At the DFT-LDA level, MnRhCd2 [Fm-3m] shows a density of states N(E) averaged over approximately E_F ± 0.2 eV of 0.642 states/eV per atom, an average v_F of 4.297 10⁵ m/s, a spin polarisation in the vicinity of the Fermi level of -31.57 % and a maximum site-projected spin moment of 3.652 μ_B. At the PBE+D3(BJ) level, SbNbSe4 [P-6m2, No. 187] shows a density of states N(E) averaged over approximately E_F ± 0.2 eV of 0.719 states/eV per atom. At the r2SCAN+rVV10 level, Zr4HgGeC2 [P-6m2, No. 187] shows a density of states N(E) averaged over approximately E_F ± 0.2 eV of 0.400 states/eV per atom. According to DFT-LDA, WMoSi4 [Cmmm, No. 65] (+3% biaxial strain in the (100) plane, other dimensions held) (remark: doubtful) has a density of states N(E) averaged over approximately E_F ± 0.2 eV of 0.104 states/eV per atom. According to GGA-PBE, WTaS2Se2 [P-6m2] has a density of states N(E) averaged over approximately E_F ± 0.2 eV of 0.448 states/eV per atom. According to GGA-PBE, YZrS2 [R-3m] (at 3 GPa) has a density of states N(E) averaged over approximately E_F ± 0.2 eV of 0.467 states/eV per atom and an average v_F of 7.376 10⁵ m/s. At the GGA-PBE level, Ti2TaAl3 [P4/mmm, No. 123] shows a density of states N(E) averaged over approximately E_F ± 0.2 eV of 0.685 states/eV per atom. At the r²SCAN level, HfTaSi2 [P4/mmm, No. 123] shows a density of states N(E) averaged over approximately E_F ± 0.2 eV of 0.476 states/eV per atom, an average v_F of 5.408 10⁵ m/s, a VRH shear modulus G of 66.44 GPa, a polycrystalline Young's modulus (Hill) of 172.9 GPa, a C11 of 228.4 GPa and a C12 of 157.6 GPa.